Computed values

Within r²SCAN, Ag3RbS2 (space group C2/m) is found to have a bulk over shear modulus of 2.73, a longitudinal sound speed of 3.09 km/s, a transverse sound speed of 1.54 km/s, a mean sound speed of 1.72 km/s, a Debye temperature of 180 K and a minimum lattice thermal conductivity of 0.42 W/(m K).